Computed values

KCo2Se3 [P21/m] was studied in r2SCAN meta-GGA, where its calculated E_gap equals 0.62 eV.
Within DD-RSH-CAM with spin-orbit coupling, Na2CdS2 [P3m1] is found to have a calculated E_gap of 2.78 eV.
Ti3Ni2Zn3 [P-62m, #189] was studied in r2SCAN meta-GGA, where its calculated E_gap equals 0.00 eV.
Within HSE06 hybrid DFT, AgHgF4 [I4/mcm, #140] is found to have a calculated E_gap of 2.62 eV.
Ba3Pd2Sn2 [Pbcm] was studied in r2SCAN meta-GGA, where its calculated E_gap equals 0.00 eV.
Within HSE06 hybrid DFT, Lu8Y7MoO18(O2)7 [Cm, #8] is found to have a calculated E_gap of 2.32 eV.
Ca2GeO4 [Pnma] was studied in DD-RSH-CAM with spin-orbit coupling, where its calculated E_gap equals 7.59 eV.
Sr4As3 [Pbam, #55] was studied in r2SCAN+rVV10, where its calculated E_gap equals 0.83 eV.
Pr17Dy6InO36 [P1] (start: HSE06) was studied in GW (G0W0@HSE06) (remark: 4f levels left out), where its calculated E_gap equals 5.84 eV.
InSn16(BF4)7F28 [Cm, #8] was studied in HSE06 hybrid DFT, where its calculated E_gap equals 4.67 eV.
Within HSEsol, brownmillerite Sr2In2O5 is found to have a calculated E_gap of 2.32 eV.
Within HSE06 hybrid DFT, CsLaCdSe3 [Cmcm, #63] is found to have a calculated E_gap of 3.01 eV.
Within HSE06 hybrid DFT, SrGa2As2 [P2/m] is found to have a calculated E_gap of 0.83 eV.
Within r2SCAN meta-GGA, Sc3Se4 [I4/mmm, #139] is found to have a calculated E_gap of 0.00 eV.
Within HSE06 hybrid DFT, Gd15AcBi16O48 [R3] is found to have a calculated E_gap of 3.83 eV.
Within HSE06 hybrid DFT, BaTe3 [P-421m, #113] is found to have a calculated E_gap of 1.50 eV.
SrTeO4 [Pbcn, #60] was studied in DD-r2SCANH with spin-orbit coupling, where its calculated E_gap equals 6.08 eV.
Within r2SCANh, SrZrN2 [R-3m, #166] is found to have a calculated E_gap of 1.19 eV.
Na3SnO3(NH2) [P-1, #2] was studied in HSE06 hybrid DFT, where its calculated E_gap equals 3.96 eV.
K2Hg2NiBr8 [C2/m, #12] was studied in HSE06 hybrid DFT, where its calculated E_gap equals 2.74 eV.
HgZn16Be15Se32 [I-4] was studied in B3LYP, where its calculated E_gap equals 3.38 eV.
Within HSE06 hybrid DFT, Ba3Ga3NbSi2O14 [P321, #150] is found to have a calculated E_gap of 5.20 eV.
Within HSE06 hybrid DFT, Cs2MgCl4 [I4/mmm, #139] is found to have a calculated E_gap of 6.23 eV.
Ti2SnO6 [P-31m, #162] (start: r²SCAN) was studied in GW (G0W0@r2SCAN), where its calculated E_gap equals 3.69 eV.